Calculated properties

With HSE06 with spin-orbit coupling, we obtain for Sn2SeS (space group P2_1/m, no. 11) a difference between the direct and fundamental band gaps (HSE06+SOC) of 0.47 eV and a decrease in the HSE06 bandgap on including SOC of 0.02 eV.

With HSE06 with spin-orbit coupling, we obtain for LaSiO3F (space group P-62c, no. 190) a difference between the direct and fundamental band gaps (HSE06+SOC) of 0.10 eV and a decrease in the HSE06 bandgap on including SOC of 0.00 eV.

Calculations on α-ZnP2O6 with HSE06 with spin-orbit coupling yield a difference between the direct and fundamental band gaps (HSE06+SOC) of 0.05 eV and a decrease in the HSE06 bandgap on including SOC of 0.00 eV.

With HSE06 with spin-orbit coupling, we obtain for KLiTe (space group P4/nmm, no. 129) a difference between the direct and fundamental band gaps (HSE06+SOC) of 0.00 eV and a decrease in the HSE06 bandgap on including SOC of 0.27 eV.

With HSE06 with spin-orbit coupling, we obtain for K2LiBO3 (space group C2) a difference between the direct and fundamental band gaps (HSE06+SOC) of 0.02 eV and a decrease in the HSE06 bandgap on including SOC of 0.00 eV.

Calculations on LaHBr2 (space group P63/mmc) with HSE06 with spin-orbit coupling yield a difference between the direct and fundamental band gaps (HSE06+SOC) of 0.00 eV and a decrease in the HSE06 bandgap on including SOC of 0.02 eV.

Calculations on Tl2Cu3GaSe4 (space group C222, no. 21) with HSE06 with spin-orbit coupling yield a difference between the direct and fundamental band gaps (HSE06+SOC) of 0.10 eV and a decrease in the HSE06 bandgap on including SOC of 0.15 eV.